Crystal, Space group, System, Method, Remark, Hirshfeld magnetic moment of N at the dislocation core [μ_B]
elemental iron (Fe), Im-3m, "N on an interstitial site at the 1/2⟨111⟩ dislocation of screw character, slip vector 1/2⟨111⟩, line sense along ⟨111⟩, one defect per 7.4 Å of dislocation length", RPBE, functionals differ widely in iron, 0.05